Simulation summary

r2SCAN run on Sr3Al2Sn3 [Cmcm, #63] finished: E_f = -0.6 eV atom⁻¹
r2SCAN run on Ga2Mo3O12 (gallium molybdate) [Pbcn, #60] finished: E_f = -2.1 eV atom⁻¹
r²SCAN+rVV10 run on UBr3F [C2/m, #12] finished: E_f = -2.2 eV atom⁻¹
r2SCAN run on Au5Sn4Sb [R-3m] finished: E_f = -0.1 eV atom⁻¹
r2SCAN run on Sc2ZrZn [P4mm, #99] finished: E_f = -0.1 eV atom⁻¹
r2SCAN run on CaAg2Ga3 [P6/mmm, #191] finished: E_f = -0.3 eV atom⁻¹
r2SCAN run on Ce3AmO8 [R-3m, #166] finished: E_f = -3.6 eV atom⁻¹
r2SCAN run on TlVAsO6 [C2] finished: E_f = -1.6 eV atom⁻¹
r²SCAN+U run on NaNpF6 [Fm-3m, #225] finished: E_f = -3.4 eV atom⁻¹
r2SCAN run on V3Co20B6 [Fm-3m, #225] finished: E_f = -0.2 eV atom⁻¹
r2SCAN run on Ca2Mg6Sn3 [P-62m] finished: E_f = -0.3 eV atom⁻¹
r²SCAN+rVV10 run on LaSn2Sb2 [Cmcm, #63] finished: E_f = -0.5 eV atom⁻¹
r2SCAN run on Na4Si2S5 [P-1] finished: E_f = -1.2 eV atom⁻¹
r2SCAN run on TiV2Ir9 [P4/mmm, #123] finished: E_f = -0.6 eV atom⁻¹
r²SCAN+rVV10 run on Cs2NaAlBr6 [P-3m1, #164] finished: E_f = -1.7 eV atom⁻¹
r2SCAN run on Nb3V3N [Fd-3m] finished: E_f = -0.5 eV atom⁻¹